rev-vdW-DF2 run on reaction Zr(CH3O)(MeCp)2(CH3)* → Zr(MeCp)2(CH3)* + CH3O* on Al-terminated D023-ZrAl3(110) (remark: this method missed its lab check; the barrier may be too low, as DFT didn't follow the whole path) finished: reaction barrier measured from the adsorbed reactant = 0.91 eV, saddle-point energy with respect to the gaseous reactant = -0.40 eV
rev-vdW-DF2 run on the reaction HCOOH* → HCOO* + H* on Rh(111) precovered with 9.9 F per nm², 1.01 nm² cell (remark: this method missed its lab check on clean surfaces' barriers; the barrier may be too high, as the path starts above the reactants' lowest state) finished: reaction barrier measured from the adsorbed reactant = 1.54 eV, reverse Ea relative to isolated adsorbed products = 1.06 eV
r2SCAN+rVV10//rev-vdW-DF2 run on reaction Ru(CH2CHCHCH2)(PhEt)* → Ru(CH2CHCCH2)(PhEt)* + H* on Ru(10-15) precovered with 11.8 H per nm², 1.69 nm² cell, PhEt: ethylbenzene (remark: the same calculation in rev-vdW-DF2 missed its lab check on clean surfaces' barriers; an adsorbate's ring lies on the surface, and has nearly left its metal) finished: reaction barrier measured from the adsorbed reactant = 0.83 eV
r2SCAN+rVV10//rev-vdW-DF2 run on reaction CH3* → CH2* + H* on Si-terminated Mo3Si(110) precovered with 7.4 CH3 per nm², in-plane cell area 1.35 nm² (remark: the same calculation in rev-vdW-DF2 missed its lab check on clean surfaces' barriers; the layer has a lower arrangement that the search missed; the barrier may be too high, as the path starts above the reactants' lowest state) finished: reaction barrier measured from the adsorbed reactant = 1.08 eV, coverage-induced shift of the transition-state energy from its clean-surface value, both relative to the gas phase = 0.86 eV
RPBE//rev-vdW-DF2 run on the reaction Ir(cyclo[CCH2CH2CHCHCH2CH2CH])* → Ir* + cyclo[CCH2CH2CHCHCH2CH2CH]* on Ir(111) precovered with 3.9 N per nm², 1.03 nm² cell (remark: a lower path may have been missed; DFT didn't follow the whole path; the saddle is mainly another motion than the bond's breaking) finished: reaction barrier measured from the adsorbed reactant = 3.30 eV
RPBE//rev-vdW-DF2 run on reaction CO2* → CO* + O* on Ni-terminated δ-Ni2Si(100) (axes b < a < c) precovered with 5.7 CO per nm², in-plane cell area 1.05 nm² (remark: the layer rearranges into a higher form than its reference, and a lower one may exist; the reactant is unbound in this method, so this means little) finished: reaction barrier measured from the adsorbed reactant = 1.06 eV
rev-vdW-DF2 run on conversion of surface-bound cyclo[CH(SiI₂)CHCHCHCH] to surface-bound cyclo[CH(SiI)CHCHCHCH] and one iodine adatom on the scandium/silicon-terminated (010) face of ScSi (cell edges c < a < b) (remark: this method missed its lab check; only an estimate, as no saddle converged) finished: reaction barrier measured from the adsorbed reactant = 0.15 eV
r2SCAN+rVV10//rev-vdW-DF2 run on dissociation of CH₃CH₂CH* into CH₃CH₂C* and H* on the Si-terminated HfSi(210) surface (lattice parameters b < c < a) (remark: the same calculation in rev-vdW-DF2 missed its lab check) finished: reaction barrier measured from the adsorbed reactant = 1.17 eV